DFT results

Compound, Space group, Case, Functional, Electrons' deformation potential [eV]
Be1 O2 Zn1, I-42d, "temperature: 300, bands: hse06, carriers: electrons, doping: 18", "strained cells' levels (r²SCAN, without spin-orbit coupling)", 4.6
In3 La1 S6, P2_1/m, -, "strained cells' levels (r²SCAN, without spin-orbit coupling)", 4.5